First-principles data

Formula; Space group; Theory; Remark; Result
Si2GeS6; No. 43; PBEsol; doubtful; hole mass (harmonic mean over directions) 1.641 m_e
HgHI; No. 1; LDA; doubtful; hole mass (harmonic mean over directions) 1.843 m_e
RbScIn2I6; R3; PBEsol; -; "hole mass (harmonic mean over directions) 0.723 m_e; shear modulus (Hill average) 2.15 GPa; Young's modulus (Hill average) 6.11 GPa; elastic constant C11 16.53 GPa; elastic constant C12 14.51 GPa"
AgTlInAlF6; F-43m; rMS-RPBEl; doubtful; hole mass (harmonic mean over directions) 6.936 m_e
Ag3InGa2O6; No. 12; r²SCAN; doubtful; hole mass (harmonic mean over directions) 0.738 m_e
BiGaWO6; No. 149; PBEsol; -; "hole mass (harmonic mean over directions) 0.561 m_e; shear modulus (Hill average) 61.52 GPa; Young's modulus (Hill average) 161.6 GPa; elastic constant C11 268.4 GPa; elastic constant C12 129.5 GPa"
YGeNO2; No. 74; r²SCAN; -; hole mass (harmonic mean over directions) 0.760 m_e
Ba3La4Se9; No. 146; r²SCAN+D3(BJ)-ATM; doubtful; hole mass (harmonic mean over directions) 1.871 m_e
CsRb2AsF6; No. 146; mBEEF; doubtful; hole mass (harmonic mean over directions) 2.649 m_e
Zn3AsBr3; No. 6; LDA; -; hole mass (harmonic mean over directions) 0.260 m_e
YNbO4; No. 63; TASK; doubtful; hole mass (harmonic mean over directions) 2.234 m_e
InGaBP3; No. 44; optB88-vdW; -; hole mass (harmonic mean over directions) 0.217 m_e
SrCa3S4; No. 123; r²SCAN; -; hole mass (harmonic mean over directions) 0.534 m_e
CsBeAs; No. 12; PBEsol; doubtful; hole mass (harmonic mean over directions) 0.362 m_e
Ag2HfWO6; No. 148; r²SCAN; -; hole mass (harmonic mean over directions) 2.054 m_e
SrCaMo2O8; I-4; mTASK; doubtful; hole mass (harmonic mean over directions) 2.509 m_e
Li2BaAsP; No. 107; optB86b-vdW; doubtful: the gap is so narrow that the bands may be inverted; hole mass (harmonic mean over directions) 0.430 m_e
SrTeO4; P2/c; PBEsol; -; hole mass (harmonic mean over directions) 2.453 m_e
Hf4SnS6Se4; No. 156; r²SCAN+D3(BJ); -; hole mass (harmonic mean over directions) 0.344 m_e
KLaSe2; R-3m; LDA; -; hole mass (harmonic mean over directions) 0.586 m_e
TlKHgTe; No. 216; mBJ; doubtful; hole mass (harmonic mean over directions) 1.475 m_e
InAl2As2P; Pm; PBEsol; -; "hole mass (harmonic mean over directions) 0.237 m_e; shear modulus (Hill average) 36.78 GPa; Young's modulus (Hill average) 94.00 GPa; Poisson's ratio (Hill average) 0.278; Vickers hardness (empirical estimate) 5.554 GPa"
SrCa3Cl8; No. 221; PBEsol+D3; -; hole mass (harmonic mean over directions) 0.959 m_e
AgAuSrSnCl6; No. 146; r²SCAN+D3(BJ); -; "hole mass (harmonic mean over directions) 2.351 m_e; highest zone-centre vibration of the computed cell 240.8 cm⁻¹"
Sr5MgSe4S2; C2/m; PBEsol; -; "hole mass (harmonic mean over directions) 0.427 m_e; shear modulus (Hill average) 30.34 GPa; Young's modulus (Hill average) 75.50 GPa; highest zone-centre vibration of the computed cell 235.4 cm⁻¹; Poisson's ratio (Hill average) 0.244; longitudinal speed of sound in a polycrystal 4.575 km/s"
Rb3KNa4S4; No. 107; PBEsol; -; "hole mass (harmonic mean over directions) 1.336 m_e; shear modulus (Hill average) 12.85 GPa; Young's modulus (Hill average) 32.82 GPa; highest zone-centre vibration of the computed cell 233.3 cm⁻¹; energy of mixing from KNaS and RbNaS in the P4/nmm structure 1.990 meV/atom; Poisson's ratio (Hill average) 0.277"
La3YO4Br2I2; No. 107; HSE06+D3(BJ); doubtful; hole mass (harmonic mean over directions) 0.697 m_e
Ba4P2ClBr; No. 10; WC; doubtful; hole mass (harmonic mean over directions) 1.441 m_e
NaInP2Se3S3; P1; mTASK; -; hole mass (harmonic mean over directions) 1.599 m_e
MgHgTe2; No. 156; r²SCAN; -; hole mass (harmonic mean over directions) 0.185 m_e
SbInF6; R-3; PBEsol; doubtful; hole mass (harmonic mean over directions) 1.308 m_e
CaLi2SiSTe3; No. 8; r²SCAN; -; hole mass (harmonic mean over directions) 0.621 m_e